orthorhombic URe2, +3% biaxial strain in the (001) plane, other dimensions held / hybrid DFT (HSE06) / calculated band gap Eg: 0.00 eV